DFT results

## NH$_3$* → NH$_2$* + H* on Ir(111) precovered with 1.9 hfac nm⁻², 1.61 nm² cell, hfac: hexafluoroacetylacetonate
harmonic transition-state theory on rev-vdW-DF2 results
remark: this method missed its lab check on clean surfaces' barriers; the layer rearranges into a higher form than its reference, and a lower one may exist
log10 of the backward rate constant in s⁻¹ (300 °C, per site at unit coverages): 4.2

## reaction Hf(NH2)Cp2Cl2* → HfCp2(NH)Cl2* + H* on Hf/N-terminated HfN(100)
harmonic transition-state theory on rev-vdW-DF2 results
remark: this method missed its lab check on barriers
log10 of the backward rate constant in s⁻¹ (300 °C, per site at unit coverages): 5.1